First-principles data

CoSe, Te substituting for Se in a sheet, 1 in 18; GGA-PBEsol; computed gap between filled and empty levels: 0.000 eV
NiGaO3, (001) film, about 9 Å thick ({0001} on the underlying hexagonal axes); SCAN+rVV10; largest spin moment on one atom: 1.564 μB
HfSr₂S₄ (100) in Pbam, no. 55, 18.2 Å film; HSE12s+SOC (remark: doubtful: it includes the strain energy of another functional's geometry); surface energy: 0.87 J/m2
InTlBr₃ in R3, no. 146, Hg(In) (site 2 of 2), 1 in 6; DD-r2SCANH (remark: doubtful); net spin moment of the cell: 0.500 μB; largest spin moment on one atom: 0.174 μB
Li₂O in Fm-3m, no. 225, Zr(Li), 1 in 32; r²SCAN (remark: doubtful: it includes the strain energy of another functional's geometry); substitution energy: 6.89 eV
Hg3Zn5S5Se3 in P3m1, Br substituting for Se (next to 4 Hg), 1 in 9; BEEF-vdW (remark: doubtful: the moment doesn't fit the electron count, so bands are partly filled on this k-mesh); computed gap between filled and empty levels: 0.000 eV
SnGe₄Si in I-4m2, no. 119; r²SCAN; formation energy: 0.06 eV/atom
InPt₂ScSr in I-4m2, no. 119, Cd(In), 1 in 5; r²SCAN; substitution energy: 0.53 eV
SnLiS₂ in R-3m, no. 166; GGA-PBEsol; volume: 18.9 Å³/atom
ZnHgMg₂S₄ in P3m1, no. 156, Tl(Hg), 1 in 4; HSE (remark: doubtful); net spin moment of the cell: 0.500 μB; largest spin moment on one atom: 0.131 μB
Zn₃Hf₅ in P4/mmm, no. 123, Va(Hf)× (14-fold site), 32-atom cell, Hf-rich; GGA-PBEsol; formation energy: 1.88 eV
BiScTe₃, Sc(Bi)× in a sheet, 35-atom cell; N12 (remark: doubtful); electron affinity: 4.24 eV